Formula	Case	Method	Remark	Result
Ti(NH₂)I₄* → Ti(HI)(NH)I₃* on N/Ti-terminated TiN(100)	-	harmonic transition-state theory on rev-vdW-DF2	this method missed its lab check on barriers; further bonds break past the saddle	base-10 logarithm of the forward reaction rate constant in s⁻¹ at 200 °C 2.0; base-10 logarithm of the forward reaction rate constant in s⁻¹ at 300 °C 3.9; base-10 logarithm of the forward reaction rate constant in s⁻¹ at 400 °C 5.3; log10(k_−1/s⁻¹), reverse step, T = 300 °C 10.6
surface reaction SiClF₂_ads → SiF₂_ads + Cl_ads on NiSi(111), Ni/Si termination	-	harmonic transition-state theory on r2SCAN+rVV10//rev-vdW-DF2	the same calculation in rev-vdW-DF2 missed its lab check on barriers	base-10 logarithm of the forward reaction rate constant in s⁻¹ at 200 °C 10.0; base-10 logarithm of the forward reaction rate constant in s⁻¹ at 300 °C 10.5; base-10 logarithm of the forward reaction rate constant in s⁻¹ at 400 °C 10.9; log10(k_rev/s⁻¹) at 300 °C, per site at unit coverages 5.8
the reaction CHNC* → HCN* + C* on Mo(111)	-	harmonic transition-state theory on optB88-vdW//rev-vdW-DF2	the same calculation in rev-vdW-DF2 missed its lab check on barriers	base-10 logarithm of the forward reaction rate constant in s⁻¹ at 200 °C 3.0; base-10 logarithm of the forward reaction rate constant in s⁻¹ at 300 °C 4.8; base-10 logarithm of the forward reaction rate constant in s⁻¹ at 400 °C 6.0; log10(k_rev/s⁻¹) at 300 °C, per site at unit coverages -0.6
surface reaction cyclo[CH(SiH₂)CHCHCHCH]* → (C5H5)* + SiH₂* over the Si-terminated (10-12) plane of NbSi₂	-	harmonic transition-state theory on r2SCAN+rVV10//rev-vdW-DF2	the same calculation in rev-vdW-DF2 missed its lab check on barriers	base-10 logarithm of the forward reaction rate constant in s⁻¹ at 200 °C 3.6; base-10 logarithm of the forward reaction rate constant in s⁻¹ at 300 °C 5.5; base-10 logarithm of the forward reaction rate constant in s⁻¹ at 400 °C 6.8; log10(k_rev/s⁻¹) at 300 °C, per site at unit coverages 6.0
reaction SiCl* → Cl* + Si* on Si-terminated C49-TiSi2(021) (axes a < c < b)	-	harmonic transition-state theory on r2SCAN+rVV10//rev-vdW-DF2	the same calculation in rev-vdW-DF2 missed its lab check on barriers	base-10 logarithm of the forward reaction rate constant in s⁻¹ at 200 °C 3.9; base-10 logarithm of the forward reaction rate constant in s⁻¹ at 300 °C 5.4; base-10 logarithm of the forward reaction rate constant in s⁻¹ at 400 °C 6.4; log10(k_rev/s⁻¹) at 300 °C, per site at unit coverages 3.6
the reaction Al(C2H5)* + H* → Al* + C2H6* on Al-terminated θ-CuAl2(001)	-	harmonic transition-state theory on r2SCAN+rVV10//rev-vdW-DF2	the same calculation in rev-vdW-DF2 missed its lab check on barriers; a lower minimum lies just before the saddle	log10 of the forward rate coefficient in s⁻¹ per surface site at 200 °C, for unit coverages of the reactants -2.9; log10 of the forward rate coefficient in s⁻¹ per surface site at 300 °C, for unit coverages of the reactants -0.3; log10 of the forward rate coefficient in s⁻¹ per surface site at 400 °C, for unit coverages of the reactants 1.6
CCH₂CHC* → CCHCHC* + H* on Ru(0001)	-	harmonic transition-state theory on RPBE//rev-vdW-DF2	-	base-10 logarithm of the forward reaction rate constant in s⁻¹ at 200 °C 9.1; base-10 logarithm of the forward reaction rate constant in s⁻¹ at 300 °C 9.8; base-10 logarithm of the forward reaction rate constant in s⁻¹ at 400 °C 10.3; log10(k_rev/s⁻¹) at 300 °C, per site at unit coverages 6.1
decomposition of SiH₂Br* into SiHBr* and H* over the Mo/Si-terminated (110) facet of MoSi₂ in its tetragonal phase	-	harmonic transition-state theory on optB88-vdW//rev-vdW-DF2	the same calculation in rev-vdW-DF2 missed its lab check on barriers; a lower path, on which other bonds change too, may exist; further bonds break past the saddle	base-10 logarithm of the forward reaction rate constant in s⁻¹ at 200 °C 6.8; base-10 logarithm of the forward reaction rate constant in s⁻¹ at 300 °C 7.8; base-10 logarithm of the forward reaction rate constant in s⁻¹ at 400 °C 8.5; log10(k_rev/s⁻¹) at 300 °C, per site at unit coverages 8.3
reaction Ru(C₂H₅)Cl₃* + H* → RuCl₃* + C₂H₆* on Al-terminated RuAl(100)	-	harmonic transition-state theory on optB88-vdW//rev-vdW-DF2	the same calculation in rev-vdW-DF2 missed its lab check on barriers; a lower minimum lies just before the saddle	log10 of the forward rate coefficient in s⁻¹ per surface site at 200 °C, for unit coverages of the reactants 6.6; log10 of the forward rate coefficient in s⁻¹ per surface site at 300 °C, for unit coverages of the reactants 7.9; log10 of the forward rate coefficient in s⁻¹ per surface site at 400 °C, for unit coverages of the reactants 8.8
CH₃CH₂CH₂C* → CH₃CH₂CHC* + H* on Rh(211)	-	harmonic transition-state theory on RPBE//rev-vdW-DF2	-	base-10 logarithm of the forward reaction rate constant in s⁻¹ at 200 °C 9.5; base-10 logarithm of the forward reaction rate constant in s⁻¹ at 300 °C 10.0; base-10 logarithm of the forward reaction rate constant in s⁻¹ at 400 °C 10.5; log10(k_rev/s⁻¹) at 300 °C, per site at unit coverages 7.7
the reaction Co(PF3)2* → Co(PF3)* + PF3* on Si-terminated CoSi2(111)	-	harmonic transition-state theory on RPBE//rev-vdW-DF2	-	base-10 logarithm of the forward reaction rate constant in s⁻¹ at 200 °C 4.8; base-10 logarithm of the forward reaction rate constant in s⁻¹ at 300 °C 6.2; base-10 logarithm of the forward reaction rate constant in s⁻¹ at 400 °C 7.2; log10(k_rev/s⁻¹) at 300 °C, per site at unit coverages -1.4
reaction Ir(EtCp)(cod)* + O* → Ir(cyclo[C(CHCH3)CHCHCHCH])(cod)* + OH* on Ir(111) precovered with 5.0 O per nm²	1.61 nm² cell, cod: 1,5-cyclooctadiene	harmonic transition-state theory on rev-vdW-DF2	this method missed its lab check on clean surfaces' barriers; may be too fast, as any rise to the separated fragments isn't counted	log10 of the forward rate coefficient in s⁻¹ per surface site at 200 °C, for unit coverages of the reactants 3.4; log10 of the forward rate coefficient in s⁻¹ per surface site at 300 °C, for unit coverages of the reactants 5.1; log10 of the forward rate coefficient in s⁻¹ per surface site at 400 °C, for unit coverages of the reactants 6.3
CH₃CH₂CH₂CH* → CH₃CH₂CH₂C* + H* on Ni(111)	-	harmonic transition-state theory on r2SCAN+rVV10//rev-vdW-DF2	the same calculation in rev-vdW-DF2 missed its lab check on barriers	base-10 logarithm of the forward reaction rate constant in s⁻¹ at 200 °C 11.6; base-10 logarithm of the forward reaction rate constant in s⁻¹ at 300 °C 11.9; base-10 logarithm of the forward reaction rate constant in s⁻¹ at 400 °C 12.2; log10(k_rev/s⁻¹) at 300 °C, per site at unit coverages 6.7
surface reaction CH₃CH(CH₃)NC(CH₃)NC(CH₃)CH₃_ads → CH₃CH(CH₃)NC(CH₃)NC(CH₂)CH₃_ads + H_ads on CoSi(100), Co/Si termination	-	harmonic transition-state theory on rev-vdW-DF2	this method missed its lab check on barriers	base-10 logarithm of the forward reaction rate constant in s⁻¹ at 200 °C 11.0; base-10 logarithm of the forward reaction rate constant in s⁻¹ at 300 °C 11.4; base-10 logarithm of the forward reaction rate constant in s⁻¹ at 400 °C 11.7; log10(k_rev/s⁻¹) at 300 °C, per site at unit coverages 7.7; log10 of the reactive sticking coefficient at 300 °C 0.0
CHC(ads) → C2(ads) + H(ads) on Si-terminated IrSi(011) (axes b < a < c)	-	harmonic transition-state theory on RPBE//rev-vdW-DF2	-	base-10 logarithm of the forward reaction rate constant in s⁻¹ at 200 °C -5.2; base-10 logarithm of the forward reaction rate constant in s⁻¹ at 300 °C -1.9; base-10 logarithm of the forward reaction rate constant in s⁻¹ at 400 °C 0.4; log10(k_rev/s⁻¹) at 300 °C, per site at unit coverages 3.8
SiCl₃CH₃* → CH₃* + SiCl₃* step on the Ni-terminated (100) facet of δ-Ni₂Si, indexed with b < a < c	-	harmonic transition-state theory on RPBE//rev-vdW-DF2	-	base-10 logarithm of the forward reaction rate constant in s⁻¹ at 200 °C 1.7; base-10 logarithm of the forward reaction rate constant in s⁻¹ at 300 °C 3.5; base-10 logarithm of the forward reaction rate constant in s⁻¹ at 400 °C 4.8; log10(k_rev/s⁻¹) at 300 °C, per site at unit coverages 2.9; log10 of the reactive sticking coefficient at 300 °C -13.3
CHC(a) → CH(a) + C(a) on the tungsten (110) surface	-	harmonic transition-state theory on optB88-vdW//rev-vdW-DF2	the same calculation in rev-vdW-DF2 missed its lab check on barriers	base-10 logarithm of the forward reaction rate constant in s⁻¹ at 200 °C -0.5; base-10 logarithm of the forward reaction rate constant in s⁻¹ at 300 °C 1.9; base-10 logarithm of the forward reaction rate constant in s⁻¹ at 400 °C 3.6; log10(k_rev/s⁻¹) at 300 °C, per site at unit coverages 0.7
MeC(NMe)2* + H₂O* → MeC(NMe)(NHMe)* + OH* on Cu(111)	HMe-amd: N,N'-dimethylacetamidine, Me-amd: N,N'-dimethylacetamidinate	harmonic transition-state theory on rev-vdW-DF2	this method missed its lab check on barriers	log10 of the forward rate coefficient in s⁻¹ per surface site at 200 °C, for unit coverages of the reactants 10.2; log10 of the forward rate coefficient in s⁻¹ per surface site at 300 °C, for unit coverages of the reactants 10.2; log10 of the forward rate coefficient in s⁻¹ per surface site at 400 °C, for unit coverages of the reactants 10.2; log10(k_rev/s⁻¹) at 300 °C, per site at unit coverages 11.6
Cl abstraction from adsorbed SiCl₂OC(CH₃)(CHC(CH₃)(O)), giving SiClOC(CH₃)(CHC(CH₃)(O))* + Cl*, on Si-terminated NiSi₂(111)	-	harmonic transition-state theory on r2SCAN+rVV10//rev-vdW-DF2	the same calculation in rev-vdW-DF2 missed its lab check on barriers	base-10 logarithm of the forward reaction rate constant in s⁻¹ at 200 °C 5.0; base-10 logarithm of the forward reaction rate constant in s⁻¹ at 300 °C 6.3; base-10 logarithm of the forward reaction rate constant in s⁻¹ at 400 °C 7.2; log10(k_rev/s⁻¹) at 300 °C, per site at unit coverages 5.4
the reaction CHOH* → HCO* + H* on Al/Ni-terminated NiAl(110)	-	harmonic transition-state theory on RPBE//rev-vdW-DF2	-	base-10 logarithm of the forward reaction rate constant in s⁻¹ at 200 °C 7.6; base-10 logarithm of the forward reaction rate constant in s⁻¹ at 300 °C 8.6; base-10 logarithm of the forward reaction rate constant in s⁻¹ at 400 °C 9.2; log10(k_rev/s⁻¹) at 300 °C, per site at unit coverages 1.8
loss of one H atom from adsorbed CH₃N to the surface, forming CH₂N* and H*, on Si-terminated Mo₅Si₃(110)	-	harmonic transition-state theory on rev-vdW-DF2	this method missed its lab check on barriers	base-10 logarithm of the forward reaction rate constant in s⁻¹ at 200 °C 2.6; base-10 logarithm of the forward reaction rate constant in s⁻¹ at 300 °C 4.4; base-10 logarithm of the forward reaction rate constant in s⁻¹ at 400 °C 5.6; log10(k_rev/s⁻¹) at 300 °C, per site at unit coverages 6.2
the reaction RhCp(CO)2* → RhCp(CO)* + CO* on Al/Rh-terminated RhAl(110)	-	harmonic transition-state theory on RPBE//rev-vdW-DF2	-	base-10 logarithm of the forward reaction rate constant in s⁻¹ at 200 °C 11.1; base-10 logarithm of the forward reaction rate constant in s⁻¹ at 300 °C 11.4; base-10 logarithm of the forward reaction rate constant in s⁻¹ at 400 °C 11.7; log10(k_rev/s⁻¹) at 300 °C, per site at unit coverages 3.5; log10 of the reactive sticking coefficient at 300 °C 0.0
the reaction NH3* + Br* → NH2* + HBr* on Al-terminated Al3Ti(110)	-	harmonic transition-state theory on optB88-vdW//rev-vdW-DF2	the same calculation in rev-vdW-DF2 missed its lab check on barriers; a lower path, on which other bonds change too, may exist; a lower minimum lies just before the saddle	log10 of the forward rate coefficient in s⁻¹ per surface site at 200 °C, for unit coverages of the reactants -1.8; log10 of the forward rate coefficient in s⁻¹ per surface site at 300 °C, for unit coverages of the reactants 0.6; log10 of the forward rate coefficient in s⁻¹ per surface site at 400 °C, for unit coverages of the reactants 2.3
surface step Ta(CH₂)(ads) → Ta(ads) + CH₂(ads) on TaSi₂(10-12) with Si termination	-	harmonic transition-state theory on r2SCAN+rVV10//rev-vdW-DF2	the same calculation in rev-vdW-DF2 missed its lab check on barriers; the barrier may be too low, as DFT didn't follow the whole path	base-10 logarithm of the forward reaction rate constant in s⁻¹ at 200 °C 0.8; base-10 logarithm of the forward reaction rate constant in s⁻¹ at 300 °C 2.9; base-10 logarithm of the forward reaction rate constant in s⁻¹ at 400 °C 4.4